Calculated properties

| compound | space group | case | theory | remark | result |
|---|---|---|---|---|---|
| dysprosium oxide | Ia-3 | P_O defect | r2SCAN with HSE06 band edges | further charges may be stable | luminescence band width at 300 K for capture of a hole by the defect with charge -1 0.59 eV |
| SiC | - | Cl migration by the interstitial mechanism, 3C, charge +1 | DFT-r2SCAN | this method missed its lab check | Em (3D) 1.62 eV |
| Ca₃Ge₂As₄ | P2₁/c | (10-1) surface plane, Ge-terminated, with Ge and CaAs₂ beneath | DFT-r2SCAN | - | mean of the two principal surface stresses (tension positive) 0.6 N/m |
| Sr2CuO3 | Immm | Sr migration by the vacancy mechanism, charge: 2, path: the easiest | r2SCAN on a learned potential's paths | - | migration energy 1.42 eV |
| Zn₃BeSe₄ | P-43m | Hᵢ defect, defect formation energy minimized over growth conditions | r2SCAN with HSE06 band edges | - | formation energy (EF = Eg/2) 2.35 eV |
| NdPO4 | P21/c | neutral Nd vacancy, Nd-rich | DFT-r2SCAN | - | unrelaxed E_form 17.28 eV; change in total magnetic moment excluding 4f moments 3 Bohr magnetons |
| BaLaAuTeSe₂ | Cmcm | Y_Ba defect | r2SCAN+rVV10 with HSE06 band edges | - | zero-phonon line (ZPL) for hole capture at q = -1 0.94 eV; dFC (hole capture, initial charge state -1) 0.44 eV; avg. phonon energy (h⁺ capture at q = -1) 13 meV; classical activation energy for non-radiative capture of a hole by the defect with charge -1 0.14 eV; vertical emission energy for radiative hole capture by the -1 state 0.50 eV; luminescence band width at 300 K for capture of a hole by the defect with charge -1 0.36 eV |
| La₃Au₃Sb₄ | I-43d | Au_Sb + Sb_Au antisite pair, charge: 0 | r2SCAN+rVV10 | - | formation energy of a pair of neighbouring anti-site defects 3.83 eV |
| ilmenite-type magnesium metasilicate | - | V_O defect | DFT-HSE06 | - | (-/2-) thermodynamic transition level above the valence band edge 7.81 eV; (-/2-) thermodynamic transition level below the conduction band edge 0.32 eV |
| diamond cubic silicon | Fd-3m | P_Si defect | DFT-HSE06 | shallow levels aren't counted | only stable charge state 1 e |
| ZnTe | - | N migration by the interstitial mechanism, zinc-blende, charge 0, unpaired electrons: 1 | RPA+ on HSE06's orbitals | The search reached its limit of time before it had tried every likely hop, so a lower path is likelier than usual; this method missed its lab check | Em (3D) 0.82 eV |
| cubic Y2O3 | Ia-3 | Hf on Y's site next to Zr on Y's site | PBE0 | - | binding energy (Hf_Y[+] + Zr_Y[+] → (Hf_Y-Zr_Y)[2+], > 0 is attractive) -0.30 eV; binding energy (Hf_Y[+] + Zr_Y[0] → (Hf_Y-Zr_Y)[+], > 0 is attractive) 0.01 eV; binding energy (Hf_Y[0] + Zr_Y[0] → (Hf_Y-Zr_Y)[0], > 0 is attractive) 0.26 eV; binding energy (Hf_Y[0] + Zr_Y[-] → (Hf_Y-Zr_Y)[-], > 0 is attractive) 0.14 eV |